Formula  Symmetry  Case  Theory  Remark  Result
bixbyite In2O3  Ia-3  Y on In's site, C2-symmetric In site, charge +2  r2SCAN  -  on-site force constant of Y (softest direction) 15.7 eV/Å²; on-site force constant of Y (intermediate direction) 20.3 eV/Å²; on-site force constant of Y (stiffest direction) 24.4 eV/Å²
Ir atom added to borophosphosilicate glass (3 B : 2 P : 14 Si)  -  Fermi level at mid-gap  r2SCAN  not checked against measurements; the glass is a bond-switching model  most stable charge state 0.00 e
a-Hf2Si2O5N2  -  reaction Hf-O + HBr → Hf-Br + H-O of one molecule with one Hf-O bond, at one 2.02 Å bond picked for a low transition state, with the attacked Hf bonded to 3 O and 2 N, and the leaving O to 1 Si and 1 Hf at an angle of 104° to the bond  r²SCAN on r²SCAN+rVV10 geometries  barely checked against measurements; a learned potential made the glass; probably about 0.2 eV too low, to judge by coupled cluster on molecules; the search is unsure in glasses with a metal; the attacked bond doesn't fully break  transition-state energy (relative to the free gas and the empty glass) 0.99 eV; activation barrier (from the molecule's lowest state beside the bond) 0.14 eV
bare Ta(110)  -  Cl atom (in Cl3Ta; bonded to Ta, and to 3 Ta of the surface; one of 2 alike) of reacted TaCl5 (split into Cl3Ta (on Ta) and 2 × Cl (on Ta)), coverage 0.81 per nm²  PBEsol ΔSCF on r²SCAN+rVV10 geometries  its lab check passed, but had no case like this; other products may be lower  core-level Cl 2p3/2 binding energy (from the Fermi level, calibrated to one measured line) 200.23 eV
H interstitial near the amorphous Al2O3/monolayer MoS2 interface  -  0.3 Å into the monolayer MoS2 from interface 2, bonded to 1 O at charge +1, bonded to 1 S at charge -1  TASK  one site in one model; shallow levels aren't counted; includes a wider rearrangement of the stack; its depth differs with its charge  stable charge across the gap of monolayer MoS2 1 e
anatase TiO2 with 1 La for Ti and 1 Cl for O in 16 formula units  -  lowest arrangement found, stress-free, space group P1, the ideal anatase cell's axes a ≤ b  r²SCAN+rVV10  not checked against measurements; includes local shifts around the defects  mean polar displacement of Ti along a 0.009 Å; mean polar displacement of Ti along b 0.046 Å; mean polar displacement of Ti along c 0.058 Å
a-InGaO (In:Ga = 1:2)  -  In atom (bonded to 6 O; 3.21 Å from the defect) at interstitial H (charge -1; as a hydroxyl; nearest metals Ga at 2.4 Å, Ga at 2.5 Å, Ga at 2.8 Å, In at 2.9 Å and In at 3.2 Å)  HSE06 on r²SCAN geometries  such values missed their lab check, which had only other elements; a learned potential made the glass; metals trap two of the electrons, and in HSE06 such forms are almost never as stable as charge +1; includes a lasting rearrangement of the glass  quadrupole coupling C_Q of ¹¹⁵In 257 MHz
vapor-phase oxidative addition (OA) step Mo(CH2CHCHCH2)2 + H2 → MoH2(CH2CHCHCH2)2  -  -  ωB97M-V//ωB97X-D3(BJ)  this method missed its lab check on activation energies; a lower saddle may exist  transition-state enthalpy at 298 K (relative to the separated reactants, triplet path, step 1 of 2) -3.5 kJ/mol
TiO2(001) (anatase, hydroxylated, terminal OH at 4.7 nm⁻²)  -  Cl atom (in ClHOTi; bonded to Ti) of the adsorbed product of the step (O)2TiCl2* + H2O → (O)2TiCl(OH)* + HCl (earlier: TiCl4 binds at O-H and loses Cl as HCl, then the grafted group loses Cl as HCl to another O-H), coverage 0.78 per nm²  r²SCAN ΔSCF on r²SCAN+rVV10 geometries  its lab check passed, but had no case like this; the real surface's full reconstruction is left out; the product may have lower forms  core-level Cl 2p3/2 binding energy (from the vacuum level of the adsorbate-free surface, calibrated to one measured line) 204.21 eV
bare WC(0001), ending in W  -  etch step CF4(g) → CF3 (on 3 W) + F (on 1 W) (CF4 breaking its C-F bond), 0.88 nm² cell  transition-state theory on RPBE//r²SCAN+rVV10  not checked against measurements  log10 of the rate of crossing the barrier in s⁻¹ (from the gas at 1 Torr, per free site, 25 °C) -23.0; log10 of the rate of crossing the barrier in s⁻¹ (from the gas at 1 Torr, per free site, 250 °C) -11.4; log10 of the rate of crossing the barrier in s⁻¹ (from the gas at 1 Torr, per free site, 600 °C) -5.0
monoclinic (P21/c) Hf0.75Zr0.25O2 with Ti on 6.25% of the cation sites  -  stress-free, one quasi-random Hf23Zr7Ti2O64 cell  HSE06  not checked against measurements  calculated band gap (counting any defect levels) 4.70 eV
RhSi  Pnma  free-standing 1.91 nm thick (001) film, 24 atomic layers, both faces Si-terminated and cut 0.93 Å above the next Rh layer  RPBE on rescaled r²SCAN geometries  this method missed its lab check on elements' work functions  work function 4.63 eV
amorphous Ga-Zn oxide (Ga:Zn = 1:1)  -  O atom (neighbours Ga at 1.83 Å (which has 4 O), Ga at 1.87 Å (4 O), Ga at 2.18 Å (6 O); 2.01 Å from the defect) at an O vacancy (charge +2; the missing O was bonded to 2 Ga and 1 Zn; nearest metals Zn at 1.6 Å, Ga at 2.2 Å, Ga at 2.6 Å, Zn at 3.2 Å and Ga at 3.3 Å)  HSE06 ΔSCF on r²SCAN geometries  not checked against measurements; a learned potential made the glass; includes a lasting rearrangement of the glass; without the cell's charged background, about 0.2 eV higher per unit of positive charge  core-level O 1s binding-energy shift (relative to its element's mean in the defect-free film) 0.40 eV
H-covered 3C-SiC(001)-2×1  -  neutral N atom on C's site, 1.52 nm² cell  r²SCAN+rVV10  -  mean length of the N atom's bonds to the host (in the second atomic layer) 1.88 Å; mean length of the N atom's bonds to the host (in the fourth atomic layer (between the dimer rows)) 1.92 Å; mean length of the N atom's bonds to the host (in the fourth atomic layer (under a dimer row)) 1.90 Å; mean length of the N atom's bonds to the host (in the sixth atomic layer) 1.91 Å; mean length of the N atom's bonds to the host (in the eighth atomic layer) 1.90 Å
alpha-quartz GeO2  P3121  Al on Ge's site next to F on O's site, charge +1, spin 1/2, about C1 symmetry, nucleus: Al with 3 O at 1.68 to 1.82 Å and 1 F at 1.77 Å, part of the defect, 1.82 Å from the atom with the most spin  DD-PBE0 on HSE06 geometries  HSE06, which gave the structure, may spread the hole too far  quadrupole coupling eQVzz/h of ²⁷Al -19.4 MHz; net spin on the atom (in its Voronoi cell) -0.011 electrons
solution equilibrium [Cr(H2O)6]^3+ + C10H12N2O8^4- <=> [Cr(C10H12N2O8)]^- + 6 H2O (water as solvent)  -  ligand, in any protonation state: ethylenediaminetetraacetate  ωB97M-V/SMD//B3LYP-D4 with 12 explicit outer waters  this method missed its lab check; the method's mean absolute error on like measurements is 2.5 log units  log10 of the binding constant at 25 °C 36.6; standard Gibbs energy of reaction at 25 °C -209.1 kJ/mol